a-Al0.6Ca0.4O0.79N0.34 in contact with silicon | dielectric-dependent PBE0 (remark: a learned potential made the glass; this method failed its lab check) | calculated insulator band gap 4.454 eV
amorphous Zr0.9Hf0.1O1.71N0.19 on AlGaAs2 | dielectric-dependent PBE0 (remark: a learned potential made the glass; this method failed its lab check) | calculated insulator band gap 4.720 eV
a-La0.5Si0.5O1.5N0.17 in contact with monolayer molybdenum ditelluride | dielectric-dependent PBE0 (remark: a learned potential made the glass; this method failed its lab check) | calculated insulator band gap 5.721 eV
a-B0.6Al0.4O0.91N0.39 in contact with 4H-SiC | dielectric-dependent PBE0 (remark: a learned potential made the glass) | calculated insulator band gap 6.550 eV